Calculated properties

Formula, Space group, System, Functional, Result
Al5NAs4, Cm, "(010) surface, 3.8 Å film", HISS, calculated Eg (direct) 3.103 eV
neptunium diarsenide (NpAs2), P4/nmm, "(100)-oriented surface, film 9.8 angstroms in thickness", r²SCAN, work function Φ 4.07 eV
In2STe2, Fdd2, "neutral neon at an interstitial site (Ne_i), 30-atom supercell", LDA, calculated max. energy gap near EF 0.906 eV; calculated E_LUMO − E_HOMO 0.906 eV
Nb5Se2, I4/mmm, "tantalum dopant on a niobium site (Ta_Nb) (8-fold site), site fraction 1/25", optPBE-vdW, mean density of states in a window of roughly ±0.4 eV centred on EF 0.738 states/eV per atom
CuAu3Mg, C2/c, "lithium dopant on a magnesium site (Li_Mg), site fraction 1/6", GGA-PBEsol, mean density of states in a window of roughly ±0.4 eV centred on EF 0.295 states/eV per atom
V3CrAl2C2, P3m1, -, HSE06, calculated band gap Eg 0.00 eV
ZnIrZr2, P21/m, "(010)-oriented surface, film 4.3 angstroms in thickness", r²SCAN, average nearest-neighbor distance ⟨dNN⟩ 2.602 Å; film thickness (nucleus to nucleus) 2.636 Å; shortest interatomic distance 2.539 Å
NiBa3Sb2O9, P-3m1, "hafnium dopant on an antimony site (Hf_Sb), site fraction 1/4", r²SCAN, total magnetic moment per cell 4.99 μ_B; max. atomic spin moment ms 1.945 μ_B